DFT results

r²SCAN+U gives Ni2O7S (Pmn21) a formation energy of -0.92 eV per atom.